First-principles data

[r2SCAN] amorphous In-Ga-Zn oxide (In:Ga:Zn = 3:1:2), O atom (bonded to 2 In, 1 Ga and 1 Zn; 3.04 Å from the defect) at interstitial H (charge -1; as H on metal; nearest metals In at 1.8 Å, In at 2.1 Å, Zn at 2.6 Å, Ga at 3.1 Å and In at 3.2 Å) (remark: such values missed their lab check; a learned potential made the glass; usually not the lowest form at this charge): oxygen-17 quadrupolar coupling C_Q = 3.92 MHz, asymmetry parameter η of the electric field gradient tensor = 0.32
[ωB97M-V//ωB97X-D3(BJ)] gaseous CF3CH=CHF, name: (E)-1,3,3,3-tetrafluoropropene: C 2p character of the vertically ionized orbital = 76 %, F 2p character of the vertically ionized orbital = 19 %, vacated-MO fraction outside the free atoms' occupied AO shells (vertical ionization) = 5 %, root-mean-square orbital radius r_rms of the electron removed by vertical ionization = 1.4 angstrom
[r2SCAN ΔSCF on r2SCAN+rVV10 geometries] bare Ru(0001), C atom (bonded to 2 H and 2 C; one of 2 alike) of intact adsorbed tricarbonyl(1,3-cyclohexadiene)ruthenium, coverage 0.99 per nm² (remark: not checked against measurements; at best metastable, as a reacted form is lower): initial-state part of the C 1s shift (relative to C bonded to 2 H and 2 C in gaseous Ru(chd)(CO)3, after adding the adsorbate-free surface's work function) = 0.65 eV
[HSE06 ΔSCF on r2SCAN+rVV10 geometries] β-Si3N4(0001) surface with 6.0 NH2 and 6.0 NH groups per nm², Zn atom (bonded to 2 C, and to N of the surface) of intact adsorbed ZnMe2, coverage 0.67 per nm² (remark: not checked against measurements): core-level Zn 2p3/2 binding-energy shift (relative to Zn bonded to 2 C in gaseous ZnMe2) = -3.21 eV